Formula & Space group & System & Functional & Remark & Result \\
\hline
Ba3Rh7B2 & C2/m & - & r²SCAN+D3(BJ)+SOC & - & electronic density of states near the Fermi level (within about 0.4 eV) 0.755 states/eV per atom \\
Ti4Ni3 & No. 148 & Mn on the Ti site (site 1 of 3), 1 in 16 & HSE12 & - & electronic density of states near the Fermi level (within about 0.4 eV) 0.540 states/eV per atom \\
Hf2V3Pt & No. 166 & neutral Pt vacancy, 24-atom cell & PBEsol+DMFT & - & highest long-lived on-site d-electron moment in the paramagnetic (PM) phase 0.323 μ_B; largest instantaneous d-electron local moment 1.964 μ_B \\
CrPt6Au & No. 123 & - & r²SCAN & - & cell length a 3.928 angstrom; c 7.918 angstrom \\
La3IrPt & C2/m & - & optB88-vdW & - & electronic density of states near the Fermi level (within about 0.2 eV) 0.715 states/eV per atom \\
tetragonal CePdAl3 & - & - & PET-OMat-S (machine-learned potential) & - & G_VRH 41.81 GPa; aggregate Young's modulus Y (VRH) 107.9 GPa; c11 133.7 GPa; c12 49.86 GPa; c13 67.52 GPa; c33 139.6 GPa \\
CsRbMgSn & No. 38 & neutral Mg vacancy, 32-atom cell, from the pure elements & TM & doubtful: it includes the strain energy of another functional's geometry & ΔEf 1.43 eV \\
Ba2SrCr2O8 & No. 160 & neutral O vacancy (site 4 of 4), 26-atom cell & r²SCAN & - & mean radial displacement of the defect's first coordination shell (positive outward) 0.447 angstrom; largest displacement of a host atom 0.456 angstrom \\